[MACE-MPA-0+D3(BJ) (machine-learned potential)] Ba2Sn2HfZr3O12 [Cm, No. 8]: bulk modulus K = 143 GPa
[PET-OMAD-S (machine-learned potential)] In3AlGaN5 [Cm, No. 8]: bulk modulus K = 150 GPa
[MACE-MPA-0+D3(BJ) (machine-learned potential)] LaBiScAlO6 [R3, No. 146]: bulk modulus K = 145 GPa
[PBEsol] Cd2SeS [P-4m2]: bulk modulus K = 57 GPa
[PBEsol] Mg3CdO4 [P3m1, No. 156]: bulk modulus K = 114 GPa
[PET-OMAD-S (machine-learned potential)] NaAgLi2S2 [P-4m2, No. 115]: bulk modulus K = 44 GPa
[LDA] Pb2TeS [P4/mmm, No. 123]: bulk modulus K = 56 GPa
[PBEsol] CsRbSnCl6 [F-43m, No. 216]: bulk modulus K = 12 GPa